Compound; Symmetry; Case; experiment; Method; Remark; Result
MnSb2F12; -; free-standing 2D crystal, in-plane uniaxial ε = +1.5%, ⊥ shortest lattice translation; -; r²SCAN+rVV10; -; largest single-site spin moment (m_max) 4.258 Bohr magnetons
spinel zinc gallate; Fd-3m; +2% strain applied along the [111] axis; -; PBEsol+D3(BJ); -; calculated energy gap 2.4 eV
orthorhombic Pb5Ga3; Pmmm; -; -; GGA-PBEsol; doubtful; b 4.289 angstrom
tetragonal Ba2HfZrO6; P4/mmm; -; -; r²SCAN; -; bulk modulus B0 167 GPa
BiCl; C2/m; -; -; r²SCAN+D3(BJ); -; mean distance d_avg of the 2 nearest atoms from the Cl site 2.779 angstrom
HfO2; P42/nmc; -0.8% biaxial strain in the (001) plane; unstrained HfO2 (phase not stated): smallest direct gap = 5.9 eV; GW (G₀W₀@PBE); -; calculated minimum direct energy gap 6.438 eV
Si6GeSn5; P3m1; -2% biaxial strain in the (0001) plane; -; GGA-PBE; -; "E_strain 10.04 meV per atom; mean biaxial stress (tension positive) -3.036 GPa"
monoclinic Al3PAsSb; Cm; (001)-plane biaxial strain: +4.5%; -; GGA-PBE; -; "E_strain 34.76 meV per atom; mean biaxial stress (tension positive) 4.783 GPa"
orthorhombic Cd4Se3Te; Pmm2; same cell size and shape as Hg4Se3Te; -; PET-MAD-S 1.6 (machine-learned potential); -; "arithmetic mean of the Voigt and Reuss shear moduli 14.74 GPa; isotropic Young's modulus in the Voigt–Reuss–Hill (VRH) scheme 39.30 GPa; ν (Hill average) 0.333; vL (polycrystal) 3.297 km/s; S-wave velocity of the polycrystalline material 1.649 km/s; Debye temperature ΘD from the average sound velocity 175.0 K"
AgInSe2; R-3m; +1.6% uniaxial strain along [1-100]; -; DFT-LDA; -; "electronic DOS in a window of about ±0.2 eV centered on the Fermi energy 0.374 states/eV per atom; average Fermi velocity 4.897 10⁵ m/s"
cubic RuCu2; Fm-3m; -; -; PET-OMat-S (machine-learned potential); -; "single-crystal elastic constant C11 112.9 GPa; single-crystal elastic constant C12 125.9 GPa; single-crystal elastic constant C44 -12.67 GPa"
monoclinic Cd2SSe; Cm; -; -; GGA-PBEsol; -; mean distance d_avg of the 4 nearest atoms from the Cd site 2.583 angstrom
cubic HfPtSi; F-43m; -; -; PET-OMat-S (machine-learned potential); without LO-TO splitting; maximum zone-center phonon frequency (no LO-TO splitting) 258 cm^-1
monoclinic CaCrCl5; C2/c; -; -; PET-OMat-S (machine-learned potential); without LO-TO splitting; maximum zone-center phonon frequency (no LO-TO splitting) 325 cm^-1
LuNbO4; Cmmm; -; -; GGA-PBE; -; orientationally averaged effective hole mass (harmonic average) 3.129 m0
Li2FeO3; Cmc21; +2% biaxial strain in the (100) plane; -; GGA-PBEsol; -; electron band mass 3.90 m0
InGaSSe; R3m; +3% uniaxial strain along [11-20], other dimensions held; -; r²SCAN+D3(BJ); -; electron band mass 0.15 m0
orthorhombic lithium chromium titanate; Imma; -; -; rigid-ion Morse (force field); -; bulk modulus B0 144 GPa
cubic Cs2CuF6; Fm-3m; (001)-plane biaxial strain: -4.5%; -; rSCAN; -; largest single-site spin moment (m_max) 0.514 Bohr magnetons
Zn2SnSiO6; R3; -1.2% biaxial strain in the (0001) plane; -; mBJ; -; calculated energy gap 4.5 eV
trigonal WSTe; P3m1; -; -; r²SCAN+rVV10; -; volume per atom 22 Å3/atom
hexagonal Gd3Ni7BC; P63/mmc; -; -; PBE+U; -; volume per atom 14 Å3/atom
orthorhombic TiTaC2; Pmmn; +2.4% strain applied along the [100] axis; -; r²SCAN; -; "electronic DOS in a window of about ±0.2 eV centered on the Fermi energy 0.286 states/eV per atom; E_strain 9.997 meV per atom; σ (uniaxial, tension positive) 12.15 GPa"
tetragonal HfTaO4; I41/a; -; -; MACE-MPA-0 (machine-learned potential); -; volume per atom 11 Å3/atom